With DFT-r2SCAN, we obtain for substitutional La on the W site at the maximum of the generalized stacking fault energy (GSFE) curve for 1/2[1-11] slip on the (110) plane in W (Im-3m) a Bader charge of La at the site nearest the fault plane of 0.60 e, a nearest-neighbor distance of La on the site nearest the fault plane of 2.791 Å, a Q_Bader(La), far from the fault of 0.42 e, a shortest interatomic distance to La at a site far from the fault of 2.788 Å and a defect relaxation volume away from the fault, in the bulk-like region of 7.8 Å^3. Calculations on hydrogen at an interstitial site in rhombohedral AlLaO3 (charge -1) with DFT-r2SCAN yield an avg. Bader charge (2 La sites, 1.9 Å from defect center) of 2.03 e, an avg. Bader charge (4 O sites, 2.1 Å from defect center) of -1.53 e, an avg. Bader charge (4 Al sites, 2.7 Å from defect center) of 2.52 e, an avg. Bader charge (2 O sites, 3.2 Å from defect center) of -1.56 e, an avg. Bader charge (3 O sites, 3.3 Å from defect center) of -1.56 e and an avg. Bader charge (4 La sites, 4.2 Å from defect center) of 2.14 e. Calculations on one La interstitial in phosphorus-doped silica glass with one P per eight Si (charge +1, mean over cells) with DFT-r2SCAN (remark: the glass is a bond-switching model; a saddle is unconfirmed) yield a Bader net charge q_B of La at the top of the migration barrier of 2.13 e, a total magnetic moment at the transition state of migration of 0 Bohr magnetons, a minimum La–neighbour separation at the saddle point of the migration path of 1.98 Å and a strain energy of the amorphous host at the migration saddle point of 8.72 eV. Calculations on substitutional lanthanum on an tungsten site in a-WN (mean over sites) with DFT-r2SCAN (remark: a learned potential made the glass) yield a Bader charge on the La atom of 1.64 e, a volume enclosed by the zero-flux surfaces around La of 16.8 Å^3, a La magnetic moment of 0.0 Bohr magnetons and a first-neighbour distance of the La atom of 2.32 Å. Calculations on Sb on La's site in hexagonal La2O3 (P-3m1) (charge -2, on the O site with 4 La at 2.37 to 2.45 Å) with DFT-r2SCAN yield a Q_La (Bader, single atom at r = 4.2 Å from the defect centre) of 2.06 e, a Q_La (Bader, single atom at r = 4.4 Å from the defect centre) of 2.08 e, a Q_O (Bader, single atom at r = 4.7 Å from the defect centre) of -1.41 e, a Q_La (Bader, single atom at r = 5.3 Å from the defect centre) of 2.07 e and a Q_La (Bader, single atom at r = 5.5 Å from the defect centre) of 2.07 e. Calculations on La on Rh's site at the coherent twin boundary on (111) in Rh (Fm-3m) with DFT-r2SCAN yield a Bader charge of La at the site nearest the fault plane of 1.19 e, a nearest-neighbor distance of La on the site nearest the fault plane of 2.772 Å, a Q_Bader(La), far from the fault of 1.19 e, a shortest interatomic distance to La at a site far from the fault of 2.764 Å and a defect relaxation volume away from the fault, in the bulk-like region of 13.3 Å^3. With DFT-r2SCAN, we obtain for an extra La atom in amorphous Al2O3 (charge +3, mean over cells) (remark: a learned potential made the glass) a Bader charge of La in the initial state of the migration of 2.19 e, a N↑ − N↓ in the initial state of migration of 0 Bohr magnetons, a nearest-neighbour distance of La in the initial state of migration of 2.30 Å and an E_strain(IS) of the amorphous host, migration of 5.47 eV. Calculations on an extra La atom in amorphous sp²-bonded BN (charge +1, mean over cells' lowest sites) with DFT-r2SCAN (remark: the glass is a bond-switching model) yield a Bader charge on the La atom of 2.02 e and a net magnetic moment (spin) of 0 Bohr magnetons. With DFT-r2SCAN, we obtain for an extra La atom in hydrogenated amorphous silicon carbonitride (SiCN:H) with 39% H (charge +1, mean over cells) (remark: the glass is a bond-switching model) a Bader charge of La in the initial state of the migration of 1.99 e, a N↑ − N↓ in the initial state of migration of 0 Bohr magnetons, a nearest-neighbour distance of La in the initial state of migration of 2.25 Å and an E_strain(IS) of the amorphous host, migration of 4.94 eV. With DFT-r2SCAN, we obtain for interstitial La in amorphous AlN (charge +3, mean over cells' lowest sites) (remark: a learned potential made the glass) a Bader charge on the La atom of 1.93 e and a net magnetic moment (spin) of 0 Bohr magnetons. With DFT-r2SCAN, we obtain for lanthanum substituting for titanium in Al3Ti (I4/mmm) a Bader charge on La of 0.45 e, a local magnetic moment on La of 0.0 Bohr magnetons, a trace of the relaxation volume tensor of 24.1 Å^3 and a minimum La-Al distance of 2.85 Å. Calculations on substitutional La on the Nb site at the maximum of the generalized stacking fault energy (GSFE) curve for 1/2[1-11] slip on the (110) plane in Nb (Im-3m) with DFT-r2SCAN yield a Bader charge of La at the site nearest the fault plane of 0.33 e, a nearest-neighbor distance of La on the site nearest the fault plane of 2.901 Å, a Q_Bader(La), far from the fault of 0.16 e, a shortest interatomic distance to La at a site far from the fault of 2.95 Å and a defect relaxation volume away from the fault, in the bulk-like region of 8.6 Å^3.